Computed values

Crystal & Case & Functional & Remark & s contribution to the local spin moment in the PAW sphere [electrons] & p-orbital spin population in the atom's PAW sphere [electrons] \\
\hline
a-InGaZnO$_4$ at a low density of 5.53 g/cm³ & O atom (neighbours Ga at 1.82 Å (which has 3 O), Zn at 1.98 Å (4 O), In at 2.14 Å (5 O); 2.84 Å from the defect) at an O vacancy (charge +1; the missing O was bonded to 1 In and 2 Ga; nearest metals Ga at 1.7 Å, In at 2.2 Å, Ga at 2.5 Å, Zn at 3.0 Å and Ga at 3.5 Å) & HSE06 on r2SCAN geometries & a learned potential made the glass; it may ionize in a larger cell; this form is never the stable one in HSE06 & 0.004 & 0.061 \\